Simulation summary

Formula	Space group	System	Functional	Result
Ge3SiS8	No. 81	(120) facet	r2SCAN+rVV10	E_surf 0.64 J/m^2
BAsO3	No. 9	-	DFT-r2SCAN	ΔHf -1.88 eV atom⁻¹